Calculations on Ir<sub>5</sub>Al<sub>3</sub> (Cmmm) with r2SCAN yield a density of states within about 0.2 eV of the Fermi energy of 0.648 states/eV per atom.
With HISS, we obtain for Ti<sub>2</sub>ZnAl<sub>3</sub> (R-3m) a lowest optical-branch frequency at the BZ center (negative for an imaginary mode) of 101.8 cm⁻¹.
With PBEsol, we obtain for TiMoGe2Si2 (Amm2) (+1% uniaxial strain along [001]) a lowest optical-branch frequency at the BZ center (negative for an imaginary mode) of 135.1 cm⁻¹.
Calculations on Sb<sub>2</sub>S<sub>2</sub>Se (R-3m) (-2.25% equibiaxial strain in (0001)) with PET-MAD-S 1.6+D3(BJ) (machine-learned potential) (remark: without LO-TO splitting) yield a highest optical phonon frequency at Γ of 299 cm⁻¹.
With PBEsol, we obtain for AgAlSiTe<sub>3</sub>Se (P1) a volume of 28.2 Å³ per atom.
With r2SCAN, we obtain for BaYCuSe3 (Cmcm) (-3% biaxial strain in the (001) plane) a static dielectric constant ε<sub>0</sub> of 14.1.
With r2SCAN, we obtain for Au<sub>5</sub>Li (P4/mmm) a ΔH<sub>f</sub> of -0.18 eV/atom.
Calculations on ScCuAg<sub>2</sub> (P4mm) with SevenNet-0 (machine-learned potential) yield a lowest optical-branch frequency at the BZ center (negative for an imaginary mode) of 94.12 cm⁻¹.
With PBEsol, we obtain for Mg3ZnCd (Imm2) (at 0.5 GPa) a density of states within about 0.2 eV of the Fermi energy of 0.306 states/eV per atom.
Calculations on MgAl<sub>2</sub>SnO<sub>6</sub> (R3) (+0.5% equibiaxial strain in (0001)) with HSE06 yield a calculated direct band gap of 5.156 eV.
Calculations on Cd<sub>4</sub>Hg<sub>2</sub>S<sub>3</sub>TeSe<sub>2</sub> (Cm) with r2SCAN yield a unit-cell parameter a of 22.34 angstrom, a b-axis lattice constant of 4.314 angstrom, a length of lattice vector c of 7.036 angstrom, a calculated density of 6.039 g/cm3, a mean nearest-neighbour distance of 2.588 angstrom and an angle β between the conventional lattice vectors a and c of 90.09 °.
Calculations on tetragonal Nb1 Ru6 Si4 W1 (I4/mmm, #139) with WC yield a density of states within about 0.4 eV of the Fermi energy of 0.507 states/eV per atom.
Calculations on YWN3 (R3c) (at 5 GPa) with PBEsol (remark: without LO-TO splitting) yield a highest optical phonon frequency at Γ of 999 cm⁻¹.
Calculations on LuTeCl (P4/nmm) with HSE06 yield a ΔH<sub>f</sub> of -1.81 eV/atom.
With r2SCAN, we obtain for YSc<sub>2</sub>AlInN<sub>5</sub> (Cm) (remark: doubtful: the cell and its end members may not have kept one structure) a mixing enthalpy with respect to Cm YSc<sub>2</sub>In<sub>2</sub>N<sub>5</sub> and Cm YSc<sub>2</sub>Al<sub>2</sub>N<sub>5</sub> of 19.56 meV/atom.
With MACE-MPA-0+D3(BJ) (machine-learned potential), we obtain for Li<sub>2</sub>SnGeBr<sub>6</sub> (R3) a lowest optical-branch frequency at the BZ center (negative for an imaginary mode) of 48.17 cm⁻¹.
Measurements on unstrained SiO2 (phase not stated) find a band gap of 9.0 eV (300 K). With HISS, we obtain for SiO<sub>2</sub> (I-42d) (under uniaxial strain of +2% in the [110] direction) a calculated band gap E<sub>g</sub> of 8.43 eV.
Calculations on Na<sub>2</sub>InGaTe<sub>4</sub> (I-42m) with r2SCAN yield a harmonic average of the effective mass of holes over crystal directions of 0.958 mₑ.
With PBEsol, we obtain for Hf<sub>5</sub>Pt<sub>3</sub> (P-4m2) (under uniaxial strain of +1% in the [001] direction) a lowest optical-branch frequency at the BZ center (negative for an imaginary mode) of 65.60 cm⁻¹.
With MACE-MPA-0 (machine-learned potential), we obtain for HfZr<sub>3</sub>Sb<sub>2</sub> (P1) a bulk modulus B of 115 GPa.
With r2SCAN, we obtain for Cd<sub>2</sub>Zn<sub>3</sub>S<sub>5</sub> (I-4m2) (remark: without LO-TO splitting) a highest optical phonon frequency at Γ of 324 cm⁻¹.
With PBEsol+D3(BJ), we obtain for AlBP<sub>2</sub> (R3m) a volume of 15.5 Å³ per atom.
With r2SCAN, we obtain for Cs2Ba2AsSb (P4mm) a calculated band gap E<sub>g</sub> of 1.31 eV.
Calculations on Pb5S3Se2 (C2/m) with HSE06 yield a calculated band gap E<sub>g</sub> of 0.83 eV.